Calculated properties

Compound & Symmetry & Case & Theory & Remark & Result \\
\hline
α-Al2O3 & R-3c & Ge on Al's site, net spin 1 μB at charge -2 and 0 μB at charge -3 & DD-r2SCAN & one charge is never the lowest (negative U); such values missed their lab check & reorganisation energy λ for q = -2, starting at the q = -3 equilibrium geometry 1.70 eV; reorganisation energy λ for q = -3, starting at the q = -2 equilibrium geometry 1.85 eV \\
the reaction SiHCl3* → SiHCl2* + Cl* on Si-terminated tetragonal MoSi2(112) precovered with 12.1 O per nm² & - & 1.24 nm² cell & harmonic transition-state theory on r2SCAN+rVV10//rev-vdW-DF2 & the same calculation in rev-vdW-DF2 missed its lab check on clean surfaces' barriers; the layer has a lower arrangement that the search missed; the surface itself rearranges; may include a further rebuilding of the surface; the barrier may be too low, as DFT didn't follow the whole path & log10 γ (reaction probability per gas-phase collision with the surface, no blocking by the layer, 300 °C) -11.2 \\
β-silicon nitride & - & complex formed by substitutional magnesium on the silicon site and substitutional carbon on the nitrogen site, charge 0, spin 1/2, on the N site with 3 Si at a mean 1.73 Å, about C1 symmetry, nucleus: N with 3 Si at 1.71 to 1.72 Å, 2.56 Å from the atom with the most spin & HSE06 & - & spin-up minus spin-down p occupation in the atom's PAW sphere 0.030 electrons \\
amorphous In-Ga-Zn oxide (In:Ga:Zn = 3:2:1) & - & In atom (bonded to 6 O; 3.66 Å from the defect) at an O vacancy (charge 0; the missing O was bonded to 1 In, 2 Ga and 1 Zn; nearest metals Ga at 1.8 Å, In at 1.8 Å, Zn at 2.5 Å, Ga at 2.5 Å and Ga at 3.5 Å) & HSE06 on r2SCAN geometries & such values missed their lab check, which had only other elements; a learned potential made the glass & C_Q(¹¹⁵In) -122 MHz \\
ruthenium diffusion along the Σ5 (310)[001] symmetric tilt grain boundary in fcc copper & - & - & r²SCAN & this method missed its lab check; may depend on the cell's width & energy barrier for Ru interstitial or interstitialcy migration along [1-30] 1.49 eV \\
gas-phase ligand-exchange reaction MoOF$_{4}$ + SiCl$_{4}$ → MoOClF$_{3}$ + SiCl$_{3}$F & - & - & r2SCAN-D4//ωB97X-D3(BJ) & not checked against measurements; part of the path wasn't followed, so the barrier may be higher & singlet TS enthalpy at 298 K with respect to the isolated reactants 71.7 kJ mol⁻¹ \\
Si0.5Ge0.5(100)-(2×1), with one Cl on each dimer atom & - & C atom (in CH3AlCl; bonded to 3 H and Al) of reacted AlMe2Cl (split into CH3AlCl2 (with Cl from the slab, on Cl) and CH3 (on Si)), coverage 0.82 per nm² & r2SCAN ΔSCF on r2SCAN+rVV10 geometries & its lab check passed, but had no case like this; one random arrangement of the alloy; other products may be lower & C 1s core-level binding energy (CLBE, from the surface's pre-adsorption vacuum level, aligned to one measured peak) 288.65 eV \\
perovskite CaTiO$_{3}$:La,Sc (4 La_Ca + 4 Sc_Ti per 8 f.u.) & - & space group P1, single quasi-random configuration, relaxed stress-free cell & r2SCAN+rVV10 & not checked against measurements & CN_eff(La) 7.4; greatest distance of any La atom from its ideal site 0.25 angstrom; average bond length d$_{av}$ of Ti 1.958 angstrom; min. Ti bond length 1.885 angstrom; CN_eff(Ti) 5.7; greatest distance of any Ti atom from its ideal site 0.13 angstrom \\
α-cristobalite SiO2(101) with 4.9 single silanols per nm² & - & reaction O-ZrI3* + H2O → O-ZrI2(OH)* + HI (co-reactant's ligand exchange; following O-H* + ZrI4 → O-ZrI3* + HI; the grafted Zr is bonded to one O and one OH of the surface), 1.63 nm² cell & r2SCAN+rVV10 & - & saddle-point imaginary-mode frequency (lower bound) 733 cm^-1 \\
gaseous CBr2I2 & - & name: dibromodiiodomethane & G0W0@ωB97X-D3(BJ)//ωB97X-D3(BJ) & not checked against measurements & binding energy of the occupied level numbered 11 from the HOMO, degenerate sets counted once 21.8 eV; binding energy of the occupied level numbered 12 from the HOMO, degenerate sets counted once 22.9 eV; binding energy of the occupied level numbered 13 from the HOMO, degenerate sets counted once 24.8 eV; binding energy of the occupied level numbered 14 from the HOMO, degenerate sets counted once 26.9 eV \\
F-43m CdTe host with iodine incorporated at 3.12% of the tellurium lattice positions (4.5×10²⁰ cm⁻³) & - & ordered doping with neutral centers, lattice parameters constrained to undoped r2SCAN+rVV10 values, excluding spin-orbit coupling & HSE06 on r2SCAN geometries & not checked against measurements; the sampled k-points may miss some valleys & Fermi level referenced to the CBM in the charged, jellium-compensated undoped cell with as many conduction electrons 1.051 eV \\
m-zirconia & - & complex formed by substitutional hafnium on the zirconium site and substitutional aluminum on the zirconium site, charge 0, spin 1/2, about C1 symmetry, nucleus: Zr with 7 O at 2.03 to 2.33 Å, 2.33 Å from the atom with the most spin & DD-PBE0 on HSE06 geometries & a lower, rearranged state exists; the isotropic part is numerically unsure by about 3 MHz; the isotropic part lacks core polarization & ⁹¹Zr isotropic hyperfine coupling constant 8.58 MHz \\
HfO$_{2}$/GaN(0001) & - & N atom (bonded to 1 O at 1.48 Å and 3 Ga at 1.95 to 1.99 Å; 0.0 Å from the defect's centre; 0.9 Å into the GaN from the interface at the N face (000-1) of GaN) at an N dangling bond (backed by three Ga) (charge +1; 0.9 Å into the GaN from the interface at the N face (000-1) of GaN) in a stack & r2SCAN ΔSCF on HSE06 geometries & atoms' shifts narrowly missed their lab check; one small model of the interface; the defect has rebonded away from its first site & N 1s binding energy minus its average over interior sites of the GaN without the defect 1.68 eV \\
Mo$_{2}$C (dimolybdenum carbide) & Pbcn & ζ-Fe$_{2}$N structure type, a < c < b setting, uniaxial tensile stress along [010] with all other stress components relaxed to zero & r²SCAN & not checked against measurements; the functionals may not fail in the same way; in r2SCAN an instability sets in before the peak & ε$_{eng}$ at peak tensile stress 17.5 % \\
diamond-cubic Ge & Fd-3m & Si on Ge's site next to interstitial O, at the measured lattice, charge 0, Cs symmetry, atom: the defect's O, with 1 Si and 1 Ge as neighbours & r²SCAN & - & on-site force constant along the stiffest axis (all other atoms fixed) 49.3 eV/Å²; second-largest eigenvalue of the single-atom Hessian (all other atoms frozen) 4.77 eV/Å²; on-site force constant along the softest direction (all other atoms fixed) 0.97 eV/Å² \\
4H-silicon carbide & - & substitutional rhenium on the carbon site, 4H structure, C(k) site, net charge +1, spin 2S = 2, Re off-center after relaxation, free-carrier scattering omitted, 1E20 defects/cc & PBEsol (partly with r2SCAN force constants) + T-matrix and Boltzmann transport & the same calculation in r2SCAN missed its lab check on dopants that give free carriers; leaves out scattering by the defect's spin or reorientation; from a small supercell, whose images affect the defect strongly & mean rate of pure mass-difference scattering of phonons by defects at 2 THz 5.4 ns⁻¹; mean rate of pure mass-difference scattering of phonons by defects at 3 THz 79 ns⁻¹; mean rate of pure mass-difference scattering of phonons by defects at 4 THz 790 ns⁻¹; mean rate of pure mass-difference scattering of phonons by defects at 6 THz 120 ns⁻¹; mean rate of pure mass-difference scattering of phonons by defects at 8 THz 60 ns⁻¹; mean rate of pure mass-difference scattering of phonons by defects at 12 THz 87 ns⁻¹ \\